Calculated properties

Calculations on CaGa2S4 in Fddd with r²SCAN, of the electrons alone, at long wavelengths yield a refraction index of 2.278 and a birefringence δ of 0.233. With HSE06 (with r²SCAN's spin-orbit coupling added), we obtain for Sr3SnTe4 in I4/mmm (gap: HSE06, wavelength: 589, thickness: 500) a calculated fundamental gap including spin–orbit effects of 1.24 eV and a calculated E_g^dir − E_g (with SOC) of 0.00 eV.